Calculated properties

Formula; Space group; Case; Method; Mean in-plane stress (negative in compression) [GPa]
Bi2Se; P-3m1; (10-10) biaxial strain, ε = +3%; DFT (PBE); 1.443
ScGa2AlO6; Cm; ε_biax = +4.5% in the (001) plane, all other strains zero; DFT-LDA; 15.71